DFT results

- CuLiP2O6 (C2/c, #15): r2SCAN volumetric mass density 3.45 g cm⁻³, cohesive energy 4.99 eV per atom
- TcLu2O5 (C2/m, #12): r2SCAN volumetric mass density 8.66 g cm⁻³, cohesive energy 6.70 eV per atom
- RbSbBr6 (F-43m): r2SCAN+rVV10 cell volume per atom 36.5 Å^3/atom
- HgPaO6P (P4/nmm, #129), spin polarization neglected: r2SCAN volumetric mass density 4.81 g cm⁻³, cohesive energy 5.56 eV per atom
- dipotassium ditelluride (P63/mmc, #194): PBE volumetric mass density 3.21 g cm⁻³, E_compound − E_competing phases -7 meV/atom, cohesive energy 2.49 eV per atom
- CrBrF2 (I41/amd, #141): a study of an altermagnet's splitting in HSE06 (with r2SCAN+U's k-mesh correction) (remark: from a coarse k-mesh) HSE06 mean altermagnetic band splitting 0.046 eV
- Pb2Rh (Cmce, #64): r2SCAN elastic shear modulus 31 GPa, elastic modulus 82 GPa
- Cs2FeVBr6 (Fm-3m): r2SCAN+U volumetric mass density 4.60 g cm⁻³, E_compound − E_competing phases 68 meV/atom
- CoMnGe2 (P21, #4): r2SCAN total magnetic moment per atom 0.00 μB/atom
- MoVNaCl6 (P312, #149): r2SCAN+U+rVV10 formation enthalpy -1.55 eV per atom
- OsNiSi (Pnma, #62): r2SCAN cell volume per atom 11.9 Å^3/atom
- TiZr5 (P-62m, #189): r2SCAN formation enthalpy 0.04 eV per atom